First-principles data

1. Na2PNbS6 (space group R3): DFT-PBEsol hole mass (harmonic mean over directions) 1.591 m_e